Simulation summary

When an O atom (bonded to 1 In, 1 Ga and 1 Zn; 3.09 Å from the defect) at interstitial H (charge +1; as a hydroxyl; nearest metals Zn at 2.3 Å, Ga at 2.4 Å, Zn at 2.8 Å, In at 3.0 Å and Ga at 3.1 Å) in a-InGaZnO₄ is calculated with r2SCAN (remark: such values missed their lab check; a learned potential made the glass; the structure isn't a minimum in HSE06; includes a lasting rearrangement of the glass), the nuclear quadrupole coupling constant C_Q of ¹⁷O is 5.15 MHz and the quadrupole asymmetry parameter η is 0.16.